DFT results

CaIn₃Sn₂ [Cmmm]
functional: r2SCAN
V/N: 27 Å^3/atom

Ni5AuAl4 [P4/mmm]
functional: r2SCAN
density of states at the Fermi level with spin-orbit coupling: 0.45 per eV per atom